Calculated properties

At the HISS level, the point defect V_Sr^0 (site 3 of 3) in ordered Sr0.75Ca0.25FeO3 (Amm2) (40 atoms/cell) shows a largest atomic spin magnetic moment of 3.636 Bohr magnetons. At the DFT-LDA level, the CrGeO4(110) surface (I41md) (4.4 Å thick film) (remark: doubtful) shows a work function Φ of 6.60 eV. At the MACE-MPA-0 (machine-learned potential) level, Au substituting for Ni (14-fold site) in Ni2Ge (P63/mmc) (1 in 24) shows an energy of substitution of 1.06 eV. At the MVS level, the MgAu2Sn(110) surface (Fm-3m) (9.5 Å thick film) shows a work function Φ of 4.32 eV.